A (100) slab of Cd2HgSSe2 (Cmc2_1) (12.8 Å film) was studied in MS1, where its electron affinity (EA) equals 4.42 eV.
A neutral Sn vacancy in ScPdSn (P-62c) (36-atom cell, from the pure elements) was studied in HSE06 hybrid DFT (remark: doubtful: it includes the strain energy of another functional's geometry), where its E_f equals 2.65 eV.
Within DFT-LDA, Sc2Ge2Se5 (Cm) (remark: doubtful: it includes the strain energy of another functional's geometry) is found to have a formation enthalpy of -1.07 eV per atom.
Within r2SCAN+rVV10, VNi7 (Amm2) is found to have an average DOS within approximately ±0.4 eV of the Fermi level of 1.523 states/eV per atom.
Within r2SCAN meta-GGA, a (110) slab of TiTaMoAl (P4mm) (9.2 Å film) is found to have a theoretical Eg of 0.00 eV.
Within r2SCAN meta-GGA, Be2Zn3SSe4 (Cm) is found to have a lattice constant a of 12.70 Å, a unit cell dimension b of 3.810 Å and a cell parameter along the c axis of 9.356 Å.
Within r2SCAN meta-GGA, a neutral Hf-on-Mn antisite in MnHfF6 (Fm-3m) (32-atom cell) is found to have a mean outward NN displacement Δr around the defect of -0.020 Å and a largest host-atom relaxation distance of 0.020 Å.
Within HSE06 hybrid DFT, Si on the Al site (Si_Al) (13-fold site) in Ti6Pt7Al16 (Fm-3m) (1 in 16) is found to have an average DOS within approximately ±0.4 eV of the Fermi level of 0.218 states/eV per atom.
A neutral Ti-on-Si antisite in Ti3SiO8 (P2/m) (48-atom cell, from the pure elements) was studied in MACE-MPA-0 (machine-learned potential), where its E_f equals -1.41 eV.
Within GGA-PBEsol, Y5Ir2O12 (C2/m) is found to have a lattice constant a of 12.21 Å, a unit cell dimension b of 5.954 Å, a cell parameter along the c axis of 7.114 Å, a D_calc of 6.857 g/cm3, an average nearest-neighbor distance of 2.112 Å and a ∠(a, c) of the conventional cell of 107.0 °.
L12 Fe3Pt (Pm-3m) was studied in GGA-PBEsol, where its magnetic moment equals 1.97 Bohr magnetons per atom. In experiments on Fe3Pt (Pm-3m), the saturation moment per atom is 2.2 μB (Cu3Au (L1_2) type, ordered, extrapolated to 0 K, magnetization).
Within optB88-vdW, TiNb2Ru3 (P4/mmm) is found to have an average DOS within approximately ±0.4 eV of the Fermi level of 0.959 states/eV per atom.